Ag5CuSb2 in Pm, monoclinic was studied in GGA-PBEsol, where its average distance from the Sb site to its 12 nearest neighbors equals 2.957 Å.